crystal & case & functional & remark & result \\
\hline
amorphous HfO₂ surface with an OH density of 6.7 nm⁻² & reaction O-H* + GaCl3 → O-GaCl2* + HCl, 1.19 nm² cell, gas at 10 Pa & transition-state theory on rev-vdW-DF2//r2SCAN+rVV10 & this method missed its lab check on sticking probabilities; a by-product's leaving isn't counted; a lower path may exist; an upper limit; includes a surface proton's move; one patch of a glass that a learned potential made; the adsorbed product is no minimum; the products lie above the transition state; the saddle covers only an earlier part of the step; with estimated vibrations & log10 of the net rate per site in s⁻¹ at 150 °C, ignoring competing reactions -1.5; log10 of the net rate per site in s⁻¹ at 250 °C, ignoring competing reactions 1.1; log10 of the net rate per site in s⁻¹ at 350 °C, ignoring competing reactions 2.9; log10 of the net rate per site in s⁻¹ at 450 °C, ignoring competing reactions 3.8 \\
bare tungsten(110) & reaction C4H10N* + H2 → BuNH2 + H* at a full inhibitor layer of butylamine (bound by BuNH2 → C4H10N* + ½ H2; 6.1 per nm²), 1.48 nm² cell, gas at 10 Pa & transition-state theory on optB88-vdW//r2SCAN+rVV10 & r2SCAN+rVV10 missed its lab check on layers' densities and losses; a higher saddle may lie on the way; the loss may only thin the layer & log10 of the net rate per site in s⁻¹ at 150 °C, ignoring competing reactions -8.9; log10 of the net rate per site in s⁻¹ at 250 °C, ignoring competing reactions -4.6; log10 of the net rate per site in s⁻¹ at 350 °C, ignoring competing reactions -2.4; log10 of the net rate per site in s⁻¹ at 450 °C, ignoring competing reactions -1.6 \\
clean TiN(100) surface & reaction [C4H10O3P]* + Mo(CO)6 → [C4H10O3P]Mo(CO)5* + CO at a full inhibitor layer of butylphosphonic acid (bound by BuPO3H2 → PC4H10O3* + ½ H2; 5.6 per nm²), 1.78 nm² cell, gas at 10 Pa & transition-state theory on rev-vdW-DF2//r2SCAN+rVV10 & not checked against measurements; from a constrained structure, not a true saddle; the final products' energy is unknown; with estimated vibrations & log10 of the net rate per site in s⁻¹ at 150 °C, ignoring competing reactions -90.3; log10 of the net rate per site in s⁻¹ at 250 °C, ignoring competing reactions -73.4; log10 of the net rate per site in s⁻¹ at 350 °C, ignoring competing reactions -61.9 \\
bare copper(111) & reaction HfCp(NMe2)3 → Hf(C5H5)(NMe2)2* + NMe2* (HfCp(NMe2)3 = (cyclopentadienyl)tris(dimethylamido)hafnium) at a full inhibitor layer of thiophene (bound by thiophene → C4H3S* + ½ H2; 4.7 per nm²), 1.48 nm² cell, gas at 10 Pa & transition-state theory on rev-vdW-DF2//r2SCAN+rVV10 & not checked against measurements; from a constrained structure, not a true saddle; the final products' energy is unknown; the inhibitors move aside, over an unknown barrier; with estimated vibrations & log10 of the net rate per site in s⁻¹ at 150 °C, ignoring competing reactions -43.2; log10 of the net rate per site in s⁻¹ at 250 °C, ignoring competing reactions -36.0; log10 of the net rate per site in s⁻¹ at 350 °C, ignoring competing reactions -31.1 \\
bare ruthenium(0001) & reaction RuO4 → RuO3* + O* at a full inhibitor layer of benzenethiol (bound by PhSH → C6H5S* + ½ H2; 1.9 per nm²), less one molecule per cell,, 1.57 nm² cell, gas at 10 Pa & transition-state theory on rev-vdW-DF2//r2SCAN+rVV10 & not checked against measurements; from a constrained structure, not a true saddle; its electronic state is in doubt; with estimated vibrations & log10 of the net rate per site in s⁻¹ at 150 °C, ignoring competing reactions 4.3; log10 of the net rate per site in s⁻¹ at 250 °C, ignoring competing reactions 4.3; log10 of the net rate per site in s⁻¹ at 350 °C, ignoring competing reactions 4.2 \\
Mo(110) + (2×1)-O(3-fold hollow) at θ = 1/2 & reaction Hf(NMe2)4 → HfC6H18N3* + C2H6N* (Hf(NMe2)4 = tetrakis(dimethylamido)hafnium) at a full inhibitor layer of aniline (bound by aniline → C6H6N* + ½ H2; 3.9 per nm²), 1.82 nm² cell, gas at 10 Pa & transition-state theory on rev-vdW-DF2//r2SCAN+rVV10 & not checked against measurements; from a constrained structure, not a true saddle; the final products' energy is unknown; the inhibitors move aside, over an unknown barrier; with estimated vibrations & log10 of the net rate per site in s⁻¹ at 150 °C, ignoring competing reactions -56.4; log10 of the net rate per site in s⁻¹ at 250 °C, ignoring competing reactions -47.0; log10 of the net rate per site in s⁻¹ at 350 °C, ignoring competing reactions -40.7 \\
amorphous SiO₂ surface with an OH density of 4.1 nm⁻² & reaction [C6H5O]* + MoCl5 → Cl* + [C6H5O]MoCl4 at a full inhibitor layer of phenol (bound by phenol + OH* → C6H5O* + H2O; 4.1 per nm²), less one molecule per cell,, 1.45 nm² cell, gas at 10 Pa & transition-state theory on optB88-vdW//r2SCAN+rVV10 & not checked against measurements; an unconfirmed saddle; one patch of a glass that a learned potential made; the slab has a lower form; with estimated vibrations & log10 of the net rate per site in s⁻¹ at 250 °C, ignoring competing reactions -8.4; log10 of the net rate per site in s⁻¹ at 400 °C, ignoring competing reactions -6.8; log10 of the net rate per site in s⁻¹ at 550 °C, ignoring competing reactions -5.8 \\
a-Si₃N₄ with 4.3 NH₂/nm² and 4.3 NH/nm² & reaction [C6H12BO2]* + Ru(tmm)(CO)3 → [C6H12BO2]Ru(tmm)(CO)2* + CO (Ru(tmm)(CO)3 = tricarbonyl(trimethylenemethane)ruthenium) at a full inhibitor layer of pinacolborane (bound by HBpin + H* → BC6H12O2* + H2; 1.7 per nm²), 1.16 nm² cell, gas at 10 Pa & transition-state theory on rev-vdW-DF2//r2SCAN+rVV10 & not checked against measurements; its edge-sharing tetrahedra may be unusually reactive; one patch of a glass that a learned potential made; the slab has a lower form; with estimated vibrations & log10 of the net rate per site in s⁻¹ at 150 °C, ignoring competing reactions -22.3; log10 of the net rate per site in s⁻¹ at 250 °C, ignoring competing reactions -18.1; log10 of the net rate per site in s⁻¹ at 350 °C, ignoring competing reactions -15.2 \\